Computed values

free-standing (1̄01) slab of monoclinic (P21/c) Hf₀.₅Zr₀.₅O₂ with 6 cation layers, alternating Hf and Zr planes, bare surfaces; r2SCAN+rVV10 (remark: not checked against measurements); mean cation Bader charge in cation layer 1 (counted from the surface, mean of both faces): 2.58 e; mean cation Bader charge in cation layer 2 (counted from the surface, mean of both faces): 2.64 e; mean cation Bader charge in cation layer 3 (counted from the surface, mean of both faces): 2.66 e
a free-standing (211) film of 5 cation layers cut from antipolar orthorhombic (Pbca) ZrO2, indexed on a 10.1 × 5.3 × 5.1 Å cell, in-plane lattice relaxed, with areas as cut, bare; r2SCAN+rVV10 (remark: not checked against measurements); mean cation Bader charge in cation layer 1 (counted from the surface, mean of both faces): 2.65 e; mean cation Bader charge in cation layer 2 (counted from the surface, mean of both faces): 2.68 e; mean cation Bader charge in cation layer 3 (counted from the surface, mean of both faces): 2.68 e
a free-standing (001) film of 2 cation layers cut from polar orthorhombic (Pca21) HfO2, polar axis c, with 1 × (F⁻ added on the positive face and O replaced by F on the negative face) per 26 Å² cell, faces named by its polarization as cut; r2SCAN+rVV10 (remark: not checked against measurements; the film left that phase as it relaxed, and what it became depends on the search); mean cation Bader charge in cation layer 1 (counted from the polarization's positive face): 2.59 e; mean cation Bader charge in cation layer 2 (counted from the polarization's positive face): 2.62 e